DFT results

- aqueous [CaF(OH)(H2O)5] complex, capped trigonal prismatic, singlet: B3LYP-D4/C-PCM with 12 explicit outer waters mean bond length from Ca to F 2.306 Å, mean bond length from Ca to hydroxide 2.315 Å, mean bond length from Ca to water 2.509 Å, number of hydrogen bonds donated to the outer waters 10, number of hydrogen bonds accepted from the outer waters 8